Calculated properties

| Formula | Symmetry | System | Method | Remark | Marcus capture barrier (electron capture at charge +3) [eV] |
|---|---|---|---|---|---|
| diamond cubic elemental silicon | No. 227 | pair made of a substitutional Te dopant and a substitutional Bi dopant (TeSi–BiSi), spin state with total moment 0 μB for defect charge +3 and 1 μB for defect charge +2 | hybrid DFT (HSE06) | one charge is never the lowest (negative U); the pair isn't bound at some charges; other motions may carry the capture; such barriers missed their lab check, and real ones can be far lower | 1.02 |